First-principles data

r²SCAN predicts that a substitutional Hf impurity at the Si site (Hf(Si)) in beta-silicon nitride (charge state q = 0) has a Hf displacement from the ideal lattice site of 0.14 Å.
r²SCAN gives Hf on C's site in 4H-SiC (space group P63mc) (4H polytype, hexagonal (h) C site, neutral, Hf relaxed off the site, like an interstitial beside a vacancy) a Hf displacement from the ideal lattice site of 1.07 Å.
r²SCAN gives Hf on In's site in zinc-blende InAs (space group F-43m) (charge +1) a Hf displacement from the ideal lattice site of 0.01 Å.
r²SCAN gives substitutional Hf (Hf(Si)) in silicon (Si) (charge q = 0, with off-site relaxation of Hf) a Hf displacement from the ideal lattice site of 0.76 Å.